Computed values

When the reaction B-O-H* + HfCl4 → B-O-HfCl3* + HCl (next cycle's ligand exchange; following O-H* + BCl3 → O-BCl2* + HCl and then O-BCl2* + H2O → O-BCl(OH)* + HCl and then O-BCl(OH)* + H2O → O-B(OH)2* + HCl; the grafted B is bonded to one O of the surface) on α-cristobalite SiO2(101) with 4.9 single silanols per nm² (1.63 nm² cell) is calculated with r2SCAN+rVV10, the product-state bond length of the newly formed Hf–O bond is 1.93 angstrom.